First-principles data

When Al substituting for Ge in Ti3Ir2Ge3 [P-62m] (1 in 9) is calculated with DFT (LDA), the D(E) averaged from about 0.4 eV below to about 0.4 eV above E_F is 0.636 states/eV per atom.
We ran DFT-HSE06 on the neutral point defect Rh_Ir in Mg₃Ir₂RhSn₃ [P-62m] (simulation box of 27 atoms) and found that its D(E) averaged from about 0.4 eV below to about 0.4 eV above E_F is 0.349 states/eV per atom.
When Cs₂MgBr₄ [I4/mmm] is calculated with DFT (LDA), the harmonic mean of the directional hole effective masses is 1.377 m₀, the Voigt–Reuss–Hill shear modulus is 8.33 GPa, the Hill-averaged Young's modulus is 22.41 GPa, the elastic stiffness constant C11 is 46.14 GPa, the elastic stiffness constant C12 is 11.88 GPa and the elastic stiffness constant C13 is 13.51 GPa.
We ran PET-OMat-S (machine-learned potential) on Fe2Co5Ni2Pd3 [C2/m] and found that its atomic volume is 12.3 Å^3/atom.
When Sn substituting for Ti in L12 TiPt3 [Pm-3m] (25% Sn) is calculated with DFT-PBEsol, the D(E) averaged from about 0.4 eV below to about 0.4 eV above E_F is 0.486 states/eV per atom.
We ran r2SCAN+rVV10 on Co substituting for Ir in Zr3Ir [C2] (1 in 8) (remark: doubtful: it includes the strain energy of another functional's geometry) and found that its substitution energy is 1.91 eV.
We ran DFT-HSE06 on the (100) surface plane of CaMgCu [P4/nmm] (film 12.7 angstroms in thickness) and found that its calculated bandgap energy is 0.00 eV.
We ran DFT-HSE06 on the (110) surface plane of Rb₂TaF₂Br₄ [C2/m] (film 17.8 angstroms in thickness) and found that its D(E) averaged from about 0.2 eV below to about 0.2 eV above E_F is 0.482 states/eV per atom.
We ran DFT-r2SCAN on the neutral point defect Pd_Mg (8-fold site) in Mg₃ZrPd₄ [P4/mmm] (simulation box of 32 atoms) and found that its avg. 1NN radial relaxation around the defect (+ outward, − inward) is 0.032 Å and its maximum displacement of a host atom from its unrelaxed position is 0.074 Å.
When the point defect Br_Se (site 4 of 4) in TaMo₃Se₈ [P-6m2] (on 1 of 24 sublattice sites) is calculated with r2SCAN+D3(BJ), the unit-cell edge length a is 3.347 Å, the lattice parameter c is 25.82 Å, the average distance from the impurity site to the 3 nearest atoms is 2.631 Å and the relative change in volume per atom is 0.017 %.
When the point defect In_Ag in YPtAg₂ [I4/mmm] (on 1 of 18 sublattice sites) is calculated with DFT-PBEsol, the substitution energy is 0.12 eV.
When the (11-20) surface plane of ScO [R-3m] (film 6.6 angstroms in thickness) is calculated with WC (remark: doubtful: it includes the strain energy of another functional's geometry), the surface energy σ is 1.22 J/m².
We ran HISS on the (100) surface plane of MgZn₂WN₄ [I-42m] (film 7.0 angstroms in thickness) and found that its calculated minimum direct band gap is 1.477 eV.
When the (110) surface plane of NaCl-type RaO (film 22.1 angstroms in thickness) is calculated with TPSS (remark: doubtful: it includes the strain energy of another functional's geometry), the surface energy σ is 0.61 J/m².
We ran DFT-HSE06 on BiGaO₃ [Pcca] and found that its calculated widest gap in the density of states around E_F is 3.109 eV and its calculated energy separation between the highest filled and lowest empty states is 3.109 eV.
We ran PET-OMAD-S (machine-learned potential) on Cu₃ZnAl₂ [Imma] and found that its formation energy per atom is -0.17 eV per atom.